| formula | case | method | remark | stable charge across the gap of amorphous In2O3 [e] |
|---|---|---|---|---|
| V_O + F near the interface of a-HfO$_2$ on a-In$_2$O$_3$ | 5.4 Å deep in a-HfO$_2$, measured from interface 1 | r²SCAN | one site in one model; shallow levels aren't counted | 1 |